Computed values

[HSE06-D3(BJ)//r2SCAN+rVV10] methylated amorphous SiO2 (a model of SiOCH), with 2.8 Si-CH3 and 1.4 OH per nm², reaction AcOH → OAc* + H* (by O-H scission, opening one of the surface's Si-O bonds; AcOH = acetic acid), 1.45 nm² cell (remark: not checked against measurements; one patch of a glass that a learned potential made; the slab may have a lower form): energy change of reaction from isolated reactants to adsorbed products = 0.01 eV
[optB88-vdW//rev-vdW-DF2] reaction PhEt* + O* → cyclo[C(CHCH3)CHCHCHCHCH]* + OH* on Mo(111), PhEt: ethylbenzene (remark: not checked against measurements): reaction energy relative to isolated adsorbed species, without coadsorbate interactions = 0.03 eV
[rev-vdW-DF2] elementary step Al(CH₃)₃Cl* → Al(CH₃)₃* + Cl* at the Al/Rh-terminated (110) surface of RhAl (remark: this method puts whole depositions too far uphill; a pose with a barely broken bond is lower): reaction energy relative to isolated adsorbed species, without coadsorbate interactions = -0.50 eV
[r2SCAN+rVV10] amorphous HfO₂ with 6.7×10¹⁴ OH/cm², reaction C4H12NSi* + H2 → C4H13NSi + H* at a full inhibitor layer of bis(dimethylamino)dimethylsilane (bound by SiMe2(NMe2)2 + H* → SiC4H12N* + C2H7N; 1.7 per nm²), A = 1.19 nm² per cell (remark: this method missed its lab check on layers' densities and losses; one patch of a glass that a learned potential made): reaction energy including product desorption, relative to the separated reactants = 2.02 eV
[RPBE//rev-vdW-DF2] the reaction CH2CCCH2CHC* → CH2CCCHCHC* + H* on Ir(211) (remark: not checked against measurements): reaction energy relative to isolated adsorbed species, without coadsorbate interactions = -0.06 eV
[rev-vdW-DF2] surface reaction cyclo[C(CHCH)CHCHCHCH](ads) → cyclo[C(CHC)CHCHCHCH](ads) + H(ads) on Rh(111) (remark: not checked against measurements): reaction energy relative to isolated adsorbed species, without coadsorbate interactions = 0.00 eV
[r2SCAN+rVV10//rev-vdW-DF2] CH₃NCH₂(a) → CH₃NCH(a) + H(a) on the Al-terminated (110) face of Al₃Ti (remark: not checked against measurements): reaction energy relative to isolated adsorbed species, without coadsorbate interactions = 0.17 eV
[optB88-vdW//rev-vdW-DF2] the reaction SiI3N(C(CH3)(NCH3))(CH3)* → SiI2N(C(CH3)(NCH3))(CH3)* + I* on Ru/Si-terminated CsCl-type RuSi(110) (remark: not checked against measurements; a lower, chelated state may have been missed): reaction energy relative to isolated adsorbed species, without coadsorbate interactions = -2.28 eV
[r2SCAN+rVV10//rev-vdW-DF2] the reaction AlH(hfac)* → Al(hfac)* + H* on Ru(0001), hfac: hexafluoroacetylacetonate (remark: this method puts whole depositions too far uphill): reaction energy relative to isolated adsorbed species, without coadsorbate interactions = -0.21 eV
[HSE06-D3(BJ)//r2SCAN+rVV10] chlorine-passivated Si₀.₅Ge₀.₅(100)-2×1 surface with a single Cl bonded to every dimer atom, etch step (*Ge)2(*SiCl)GeCl + H(g) → (*Ge)(*SiCl)GeHCl + *Ge• (H• breaking the Ge-Ge back bond), at a site with one Ge that starts bonded to Cl at 2.16, Ge at 2.44, Ge at 2.45 and Si at 2.47 Å, whose 2.45 Å bond breaks, 1.22 nm² cell (remark: not checked against measurements; one random arrangement of the alloy): E(product) − E(separated reactants) = -0.88 eV, energy change on forming the product from the separated reactants at the most favourable site identified = -0.92 eV
[r2SCAN+rVV10//rev-vdW-DF2] NH₃* + F* → NH₂* + HF* over the Ni-terminated δ-Ni₂Si (100) surface (cell axes b < a < c) (remark: not checked against measurements): reaction energy relative to isolated adsorbed species, without coadsorbate interactions = 0.95 eV
[rev-vdW-DF2] reaction Mo((CH3)3CN)* → Mo* + (CH3)3CN* on Mo/N-terminated β-Mo2N(001) (remark: this method puts whole depositions too far uphill; the program warned about an electronic state): reaction energy relative to isolated adsorbed species, without coadsorbate interactions = 0.34 eV
[r2SCAN+rVV10] dimerized Si(100)-(2×1) surface saturated with one H atom per dimer atom, reaction Ru(tmm)(CO)3 → Ru(tmm)(CO)2* + CO (Ru(tmm)(CO)3 = tricarbonyl(trimethylenemethane)ruthenium), A = 1.18 nm² per cell (remark: not checked against measurements): energy change of reaction from isolated reactants to adsorbed products = 0.41 eV, reaction energy including product desorption, relative to the separated reactants = 0.59 eV, gaseous product desorption energy = 0.18 eV
[optB88-vdW//r2SCAN+rVV10] monoclinic ZrO₂(1̄11), hydroxylated (4.5 bridging OH per nm²), reaction Ru(tmm)(CO)3 → Ru(tmm)(CO)2* + CO (Ru(tmm)(CO)3 = tricarbonyl(trimethylenemethane)ruthenium) at a full inhibitor layer of butanethiol (bound by BuSH + OH* → C4H9S* + H2O; 3.0 per nm²), A = 1.33 nm² per cell (remark: not checked against measurements; a spectator ligand has slipped on or left its metal; the separated products may be too high): reaction energy including product desorption, relative to the separated reactants = 1.23 eV
[RPBE//r2SCAN+rVV10] bare TiN(100) slab, reaction SiMe3(NHSiMe3) → C6H18NSi2* + H* (by C-H scission, with the H going to the surface's N; SiMe3(NHSiMe3) = hexamethyldisilazane), A = 1.16 nm² per cell (remark: not checked against measurements): energy change of reaction from isolated reactants to adsorbed products = 2.11 eV
[r2SCAN+rVV10//rev-vdW-DF2] splitting of CH₃N(CH₃)CH₂CN(CH₃)CH₃* into CH₃N(CH₃)CH₂C* + N(CH₃)₂* on the mixed aluminum/nickel-terminated NiAl(110) surface (remark: not checked against measurements): reaction energy relative to isolated adsorbed species, without coadsorbate interactions = -0.22 eV
[RPBE//rev-vdW-DF2] elementary step *AlH₃(N(CH₃)₃) → *AlH₃ + *N(CH₃)₃ on the (110) surface of tungsten (remark: this method puts whole depositions too far uphill): reaction energy relative to isolated adsorbed species, without coadsorbate interactions = 0.79 eV
[rev-vdW-DF2] reaction cyclo[CCCHCHCH]* → CCHCHCHC* on Sc/Si-terminated ScSi(010) (axes c < a < b) (remark: not checked against measurements): reaction energy relative to isolated adsorbed species, without coadsorbate interactions = 0.48 eV
[rev-vdW-DF2] reaction Co(acac)* + H* → Co* + Hacac* on Co(0001), Hacac: acetylacetone (enol), acac: acetylacetonate (remark: this method puts whole depositions too far uphill): reaction energy relative to isolated adsorbed species, without coadsorbate interactions = 0.79 eV
[optB88-vdW//r2SCAN+rVV10] amorphous Al₂O₃ with 7.2×10¹⁴ OH/cm², reaction BuPO3H2 → O2P(OH)Bu* + H* (by O-H scission; BuPO3H2 = butylphosphonic acid), A = 1.11 nm² per cell (remark: not checked against measurements; one patch of a glass that a learned potential made; other bonds change too; the slab has a lower form): reaction energy from the separated reactants to the adsorbed products, with the surface annealed = -2.31 eV
[r2SCAN+rVV10] clean copper (111) surface, reaction [C6H8]H* + RuO4 → [C6H8]ORuO2(OH)* at a full inhibitor layer of 1-hexyne (bound by BuCCH → C6H9* + ½ H2; 6.1 per nm²), A = 1.48 nm² per cell (remark: not checked against measurements): energy change of reaction from isolated reactants to adsorbed products = -1.40 eV